First-principles data

According to r2SCAN on r2SCAN+rVV10 geometries, a surface Ir atom (bonded to 9 Ir, and to O of the adsorbate; 0.1 Å above the adsorbate-free surface's top heavy atom; one of 6 alike) beside reacted O3 (split into O2 (on Ir) and O (on Ir)) on bare Ir(111) surface (surface concentration Γ = 0.98 nm⁻²) (remark: other products may be lower) has an Ir Bader charge (ground state) of 0.19 e, a Bader charge of Ir with the core hole (hole charge included) of 0.03 e and a CLS_max − CLS_min for Ir 4f7/2 over like atoms (initial state) of 0.24 eV.